{"formula": "wurtzite-phase Ga₀.₆₇Sc₀.₃₃N (0001) layer between two grounded N-terminated ZrN (111) contacts", "case": "8 cation layers thick, ordered alloy with minority cations in zigzag chains, rock-salt ZrN strained to match the film, abrupt interfaces, single domain", "xc": "RPBE on r2SCAN+rVV10 geometries", "remark": "not checked against measurements; an electrode reconstructed", "E_z in the film (+z along the out-of-plane polarization) [MV/cm]": -8.0}
{"formula": "low-density non-crystalline InGaZnO₄ (mass density 5.53 g/cm³)", "case": "interstitial H (charge 0; as H on metal; nearest metals Zn at 1.8 Å, In at 2.4 Å, Zn at 2.5 Å, In at 2.9 Å and Ga at 3.2 Å)", "xc": "HSE06", "remark": "not checked against measurements; a learned potential made the glass", "energy above the mean of the adjacent charge states, positive if this form is never stable, only the hydride counted at -1 [eV]": 1.99}
{"formula": "SiI₂ adsorbed on the Si-terminated Mo₃Si(110) surface pre-covered by 14.8 N nm⁻²", "case": "slab cell with a surface area of 1.35 nm²", "xc": "rev-vdW-DF2", "remark": "the surface itself rearranges; the layer rearranges into a lower form than its reference; the layer has a lower arrangement that the search missed; may include a further rebuilding of the surface", "nearest-neighbour distance from adsorbate Si to surface Si [Å]": 2.47, "shortest Si-Mo distance (adsorbate Si, surface Mo) [Å]": 2.60, "shortest I-Mo distance (adsorbate I, surface Mo) [Å]": 3.27, "r_max(I–Si), adsorbate-internal bonds [Å]": 2.61}
{"formula": "Ru(0001), with a quarter layer of O in hcp hollows (2×2)", "case": "gain peak (mostly the C-H stretch of CH3 bonded to C) in the infrared difference spectrum (after less before, reacting groups only, field normal to the surface, 20 cm-1 line width) of the step ZnEt2 → ZnEt* + Et*, 1.0 nm² cell", "xc": "r2SCAN+rVV10", "remark": "not checked against measurements; the product may have lower forms", "IR intensity gain per cell, expressed as a single line of equal peak height [km/mol]": 11}